Calculated properties

Crystal, System, Theory, Remark, Result
the reaction COH* → CO* + H* on Rh(100), -, rev-vdW-DF2, -, stretched O-H bond length in the TS geometry (bond breaking) 1.36 Å; magnitude of the imaginary frequency at the transition state in the rigid-slab approximation 1504 cm-1; q_Bader(ads) at the TS -0.32 e; change in forward activation energy on including zero-point energy -0.17 eV
CH3OH(ads) → CH3O(ads) + H(ads) on Mo(321) at a N(CH3)2 precoverage of 3.6 nm⁻², supercell area of 1.11 nm², rev-vdW-DF2, -, stretched O-H bond length in the TS geometry (bond breaking) 1.16 Å; magnitude of the imaginary frequency at the transition state in the rigid-slab approximation 957 cm-1; q_Bader(ads) at the TS -0.37 e; change in forward activation energy on including zero-point energy -0.16 eV
CH3OH* dissociation to CH3O* + H* on F/Ir(211) with 12.8 F atoms/nm², supercell area of 1.09 nm², rev-vdW-DF2, "the barrier may be far too high, as the path may not begin at the reactant's lowest pose", stretched O-H bond length in the TS geometry (bond breaking) 1.43 Å; magnitude of the imaginary frequency at the transition state in the rigid-slab approximation 846 cm-1; q_Bader(ads) at the TS 0.07 e; change in forward activation energy on including zero-point energy -0.20 eV
CH3OH(ads) → CH3O(ads) + H(ads) on Ru(10-15) at a CO precoverage of 8.9 nm⁻², supercell area of 1.35 nm², rev-vdW-DF2, "the layer rearranges into a higher form than its reference, and a lower one may exist; the search may have missed a lower arrangement of the layer", stretched O-H bond length in the TS geometry (bond breaking) 1.36 Å; magnitude of the imaginary frequency at the transition state in the rigid-slab approximation 1299 cm-1; q_Bader(ads) at the TS -0.21 e; change in forward activation energy on including zero-point energy -0.24 eV
surface reaction iPr-amd(ads) + HCOOH(ads) → HiPr-amd(ads) + HCOO(ads) on Co(0001), "HiPr-amd: N,N'-diisopropylacetamidine, iPr-amd: N,N'-diisopropylacetamidinate", rev-vdW-DF2, -, "stretched O-H bond length in the TS geometry (bond breaking) 1.15 Å; d_TS(N-H), forming bond 1.44 Å; magnitude of the imaginary frequency at the transition state in the rigid-slab approximation 671 cm-1; q_Bader(ads) at the TS -0.62 e; change in forward activation energy on including zero-point energy -0.08 eV"